{"compound": "cubic Mn₃SrTl₄F₁₂(100) slab", "space_group": "#229", "system": "terminated by half a plane of Tl₄F₂ over F", "method": "r2SCAN+U", "tensile surface stress averaged over directions [N/m]": 0.5}